Calculations on mitrofanovite Pt3Te4 (space group R-3m, No. 166) with r2SCAN+rVV10 yield a density of electronic states g(E) within roughly 0.2 eV on either side of the Fermi level of 0.314 states/eV per atom.
Calculations on CsCl-type AuZn with PW91 yield a density of electronic states g(E) within roughly 0.2 eV on either side of the Fermi level of 0.238 states/eV per atom.
With r2SCAN meta-GGA, we obtain for LiZrNbAg (space group Pmm2) (+2% biaxial strain in the (100) plane) a density of electronic states g(E) within roughly 0.2 eV on either side of the Fermi level of 0.897 states/eV per atom and an avg. in-plane stress (+ = tension) of 2.557 GPa.
Calculations on Ti2Nb2VN5 (space group I4mm, No. 107) (-1% biaxial strain in the (100) plane) with BLYP yield a density of electronic states g(E) within roughly 0.2 eV on either side of the Fermi level of 0.569 states/eV per atom and an avg. in-plane stress (+ = tension) of -4.393 GPa.
Calculations on TaWMoRu (space group F-43m, No. 216) (+3% biaxial strain in the (001) plane) with PW91 yield a density of electronic states g(E) within roughly 0.2 eV on either side of the Fermi level of 0.843 states/eV per atom and an average Fermi velocity of 3.564 10⁵ m/s.
With LDA (VWN), we obtain for AlB2-type hafnium diboride a density of electronic states g(E) within roughly 0.2 eV on either side of the Fermi level of 0.101 states/eV per atom.
With DFT (PBEsol), we obtain for Pt3CoAl4 (space group R3) a density of electronic states g(E) within roughly 0.2 eV on either side of the Fermi level of 0.587 states/eV per atom.
Calculations on Mn6RuPtN2 (space group P4/mmm, No. 123) (+1% biaxial strain in the (110) plane) with DFT (PBE) (remark: doubtful) yield a density of electronic states g(E) within roughly 0.2 eV on either side of the Fermi level of 0.699 states/eV per atom, a degree of spin polarisation around EF of 15.65 %, a maximum site-projected spin moment of 3.272 μB, an energy relative to the unstrained structure of 2.017 meV atom⁻¹ and an avg. in-plane stress (+ = tension) of 3.091 GPa.
Calculations on ZrTiSi2 (space group Cmmm, No. 65) with DFT (PBE) yield a density of electronic states g(E) within roughly 0.2 eV on either side of the Fermi level of 0.556 states/eV per atom.
With DFT-LDA, we obtain for KIn2CP (space group P4mm, No. 99) (-2.25% biaxial strain in the (110) plane, other dimensions held) (remark: doubtful: it relaxed to a cell whose proportions differ from the given one's by over 8%) a density of electronic states g(E) within roughly 0.2 eV on either side of the Fermi level of 0.224 states/eV per atom, an energy relative to the unstrained structure of 7.104 meV atom⁻¹ and an avg. in-plane stress (+ = tension) of -2.194 GPa.
With TPSS, we obtain for Si4CGe3 (space group Amm2, No. 38) (+3% uniaxial strain along [100]) a density of electronic states g(E) within roughly 0.2 eV on either side of the Fermi level of 0.131 states/eV per atom.
Calculations on TaNb4N5 (space group P-6m2, No. 187) (+1% biaxial strain in the (0001) plane) with PW91 yield a density of electronic states g(E) within roughly 0.2 eV on either side of the Fermi level of 0.112 states/eV per atom.
Calculations on TiVS4 (space group P-3m1) (-1.6% biaxial strain in the (0001) plane) with PBE+D3(BJ) yield a density of electronic states g(E) within roughly 0.2 eV on either side of the Fermi level of 0.454 states/eV per atom, a degree of spin polarisation around EF of 6.21 %, a maximum site-projected spin moment of 0.486 μB, an energy relative to the unstrained structure of 4.400 meV atom⁻¹ and an avg. in-plane stress (+ = tension) of -2.566 GPa.
Calculations on RuPdNi2Ge4 (space group Pm, No. 6) with DFT-LDA (remark: doubtful: the average over energy may be far from the value at the Fermi level itself, and can even change the other way) yield a density of electronic states g(E) within roughly 0.2 eV on either side of the Fermi level of 0.326 states/eV per atom.
With DFT (PBEsol), we obtain for Ag3In (space group Cmmm) a density of electronic states g(E) within roughly 0.2 eV on either side of the Fermi level of 0.271 states/eV per atom and an E − E(Cm) of 66.42 meV atom⁻¹.
With DFT-LDA, we obtain for Au5Sb (space group R32) a density of electronic states g(E) within roughly 0.2 eV on either side of the Fermi level of 0.277 states/eV per atom.
With rev-vdW-DF2, we obtain for CdI2-type platinum(IV) selenide (+1% biaxial strain in the (0001) plane) a density of electronic states g(E) within roughly 0.2 eV on either side of the Fermi level of 0.251 states/eV per atom, an average Fermi velocity of 4.507 10⁵ m/s, an energy relative to the unstrained structure of 2.235 meV atom⁻¹ and an avg. in-plane stress (+ = tension) of 1.742 GPa.
With DFT (PBE), we obtain for TaCu (space group P-6m2, No. 187) a density of electronic states g(E) within roughly 0.2 eV on either side of the Fermi level of 0.622 states/eV per atom, an average Fermi velocity of 4.745 10⁵ m/s, a GH of 54.68 GPa, a Young's modulus (Voigt–Reuss–Hill average) of 147.8 GPa, an elastic tensor component C11 of 258.6 GPa and an elastic tensor component C12 of 180.4 GPa.
With AM05, we obtain for RuNiGe2 (space group P2_1, No. 4) (-1.5% biaxial strain in the (010) plane) (remark: doubtful) a density of electronic states g(E) within roughly 0.2 eV on either side of the Fermi level of 0.196 states/eV per atom.
With revPBE, we obtain for EuZn2PAs (space group P3m1, No. 156) (remark: doubtful) a density of electronic states g(E) within roughly 0.2 eV on either side of the Fermi level of 0.297 states/eV per atom and a degree of spin polarisation around EF of 87.07 %.
Calculations on SnReTe4 (space group P-6m2, No. 187) with DFT (PBEsol) yield a density of electronic states g(E) within roughly 0.2 eV on either side of the Fermi level of 0.653 states/eV per atom.
With LAK, we obtain for IrMoO5 (space group Amm2) (-2.4% biaxial strain in the (001) plane) a density of electronic states g(E) within roughly 0.2 eV on either side of the Fermi level of 0.227 states/eV per atom.
With r2SCAN meta-GGA, we obtain for PbGe2C (space group P3m1) a density of electronic states g(E) within roughly 0.2 eV on either side of the Fermi level of 0.468 states/eV per atom.
In experiments on YS (Fm-3m) at ambient pressure, the melting point is 2040 °C. With DFT (PBEsol), we obtain for B1 yttrium monosulphide (at 1.5 GPa) a density of electronic states g(E) within roughly 0.2 eV on either side of the Fermi level of 0.429 states/eV per atom, an average Fermi velocity of 9.154 10⁵ m/s and a melting point of 2743 K.